DFT results

* Mn at the Σ5 (210)[001] symmetric tilt grain boundary in fcc Cu, substituting for Cu, 1.17 solute atoms per nm²: DFT-LDA magnetic moment of the Mn solute 3.69 μB
* Mn at the Σ11 (113)[1-10] symmetric tilt grain boundary in fcc Rh, substituting for Rh, 8.35 solute atoms per nm²: DFT (PBEsol) magnetic moment of the Mn solute 2.97 μB